{"formula": "orthorhombic lanthanum vanadite(100) surface", "case": "slab thickness = 5.5 Å", "xc": "GGA-PBEsol", "remark": "not the ground state", "E_vac − E_F [eV]": 3.00}
{"formula": "Pt₂AgB(100) surface", "sg": "#11", "case": "slab thickness = 11.2 Å", "xc": "r²SCAN+SOC", "E_vac − E_F [eV]": 5.07}
{"formula": "Hf₄Sb₂AsP(112̄0) surface", "sg": "#164", "case": "slab thickness = 5.7 Å", "xc": "GGA-PBEsol", "E_vac − E_F [eV]": 4.15}
{"formula": "Ti₃Au₅(110) surface", "sg": "#123", "case": "slab thickness = 12.0 Å", "xc": "AM05", "remark": "doubtful", "E_vac − E_F [eV]": 4.39}
{"formula": "Fe₆Co", "case": "(11-20) film, around 10 Å thick, {321} surface in the parent cubic setting", "xc": "HSE06 hybrid DFT", "E_vac − E_F [eV]": 4.02}
{"formula": "TiAl", "sg": "I41/amd", "case": "(001) surface, 6.6 Å film", "xc": "r2SCAN meta-GGA", "E_vac − E_F [eV]": 4.18}
{"formula": "Pd₄P(110) surface", "sg": "#88", "case": "slab thickness = 3.6 Å", "xc": "HSE06 hybrid DFT", "E_vac − E_F [eV]": 4.79}
{"formula": "La8Al2Ge", "sg": "C2/m", "case": "(001) surface, 13.4 Å film", "xc": "HISS", "E_vac − E_F [eV]": 2.71}
{"formula": "LiP (lithium monophosphide)", "sg": "#14", "case": "(010) face, slab thickness = 12.3 Å", "xc": "r2SCAN meta-GGA", "E_vac − E_F [eV]": 4.36}
{"formula": "LaYBC₂(100) surface", "sg": "#107", "case": "slab thickness = 5.6 Å", "xc": "WC", "remark": "doubtful: the cell's symmetry or starting geometry may have kept it from a lower structure", "E_vac − E_F [eV]": 3.01}
{"formula": "HfCoSi(100) surface", "sg": "#129", "case": "slab thickness = 7.4 Å", "xc": "HISS", "E_vac − E_F [eV]": 4.04}
{"formula": "YAuSi(112̄0) surface", "sg": "#187", "case": "slab thickness = 4.3 Å", "xc": "GGA-PBEsol", "E_vac − E_F [eV]": 4.05}
{"formula": "TiPt4", "case": "(001) film, about 14 Å thick (on the ordered crystal's own axes), with Ni for the outermost Pt", "xc": "HSE06 hybrid DFT", "E_vac − E_F [eV]": 3.83}
{"formula": "Nb₃Rh₇(100) surface", "sg": "#12", "case": "slab thickness = 6.9 Å", "xc": "HSE06 hybrid DFT", "E_vac − E_F [eV]": 3.91}
{"formula": "MgScRhPd(110) surface", "sg": "#216", "case": "slab thickness = 6.7 Å", "xc": "optB86b-vdW", "E_vac − E_F [eV]": 4.18}
{"formula": "ZrTi3Se8", "case": "Sn substituting for Ti in a sheet, 1 in 9", "xc": "DFT-LDA", "E_vac − E_F [eV]": 5.65}
{"formula": "Z phase (NbCrN)", "case": "(110) face, slab thickness = 6.4 Å", "xc": "mBEEF", "E_vac − E_F [eV]": 3.73}
{"formula": "Zr₂MoCu(110) surface", "sg": "#123", "case": "slab thickness = 7.1 Å", "xc": "DFT-LDA", "E_vac − E_F [eV]": 4.00}
{"formula": "La₅NiTe₂(010) surface", "sg": "#55", "case": "slab thickness = 6.3 Å", "xc": "HSE06 hybrid DFT", "E_vac − E_F [eV]": 2.84}
{"formula": "LaCoGe₂(001) surface", "sg": "#63", "case": "slab thickness = 8.4 Å", "xc": "r2SCAN meta-GGA", "E_vac − E_F [eV]": 3.92}
{"formula": "PtAgCu₂(110) surface", "sg": "#123", "case": "slab thickness = 7.9 Å", "xc": "DFT-LDA", "remark": "doubtful", "E_vac − E_F [eV]": 5.18}
{"formula": "AuBi(101̄0) surface", "sg": "#194", "case": "slab thickness = 7.9 Å", "xc": "GGA-PBEsol", "E_vac − E_F [eV]": 3.91}
{"formula": "AuAg₃(010) surface", "sg": "#12", "case": "slab thickness = 5.7 Å", "xc": "HSE06 hybrid DFT", "remark": "doubtful", "E_vac − E_F [eV]": 4.13}
{"formula": "Ba₂AuSi(112̄0) surface", "sg": "#160", "case": "slab thickness = 4.4 Å", "xc": "r²SCAN+SOC", "E_vac − E_F [eV]": 2.45}